- CaGa$_2$O$_4$ [Ama2, #40], holes: r2SCAN with spin–orbit coupling peak relaxation-time-normalized power factor at room temperature 5.5 ×10¹⁰ W/(m K² s), peak relaxation-time-normalized power factor at 600 K 12 ×10¹⁰ W/(m K² s), peak relaxation-time-normalized power factor at 900 K 17 ×10¹⁰ W/(m K² s)
- BaGe$_6$N$_8$ [Imm2, #44], electron carriers: r2SCAN with spin–orbit coupling peak relaxation-time-normalized power factor at room temperature 13 ×10¹⁰ W/(m K² s), peak relaxation-time-normalized power factor at 600 K 28 ×10¹⁰ W/(m K² s), peak relaxation-time-normalized power factor at 900 K 41 ×10¹⁰ W/(m K² s)
- NaInSe$_2$ [R-3m, #166], electron carriers: HSE06 with spin–orbit coupling peak relaxation-time-normalized power factor at room temperature 8.3 ×10¹⁰ W/(m K² s), peak relaxation-time-normalized power factor at 600 K 25 ×10¹⁰ W/(m K² s), peak relaxation-time-normalized power factor at 900 K 46 ×10¹⁰ W/(m K² s)
- MgAl2GeN4 [I-42m], electrons: r2SCAN with spin–orbit coupling maximum PF/τ at room temperature with a Seebeck coefficient of at least 100 μV/K in magnitude 6.0 ×10¹⁰ W/(m K² s)
- cubic CaF$_2$, electron carriers: r2SCAN with spin–orbit coupling peak relaxation-time-normalized power factor at room temperature 3.1 ×10¹⁰ W/(m K² s), peak relaxation-time-normalized power factor at 600 K 8.7 ×10¹⁰ W/(m K² s), peak relaxation-time-normalized power factor at 900 K 16 ×10¹⁰ W/(m K² s)
- Ba$_3$Ti$_2$O$_7$ [I4/mmm, #139], electron carriers: HSE06 with spin–orbit coupling peak relaxation-time-normalized power factor at room temperature 8.4 ×10¹⁰ W/(m K² s), peak relaxation-time-normalized power factor at 600 K 20 ×10¹⁰ W/(m K² s), peak relaxation-time-normalized power factor at 900 K 30 ×10¹⁰ W/(m K² s)
- Ba2TbNbO6 [I4/m], holes: DFT-HSE06 peak relaxation-time-normalized power factor at room temperature 36 ×10¹⁰ W/(m K² s), peak relaxation-time-normalized power factor at 600 K 57 ×10¹⁰ W/(m K² s), peak relaxation-time-normalized power factor at 900 K 69 ×10¹⁰ W/(m K² s)
- MgZnSn$_2$As$_4$ [I-4, #82], holes: HSE06 with spin–orbit coupling maximum PF/τ at room temperature with a Seebeck coefficient of at least 100 μV/K in magnitude 6.1 ×10¹⁰ W/(m K² s), maximum PF/τ at 600 K with a Seebeck coefficient of at least 100 μV/K in magnitude 26 ×10¹⁰ W/(m K² s)